According to r2SCAN, CoBC4N4 [#15] has an average volume per atom of 12.9 Å^3/atom.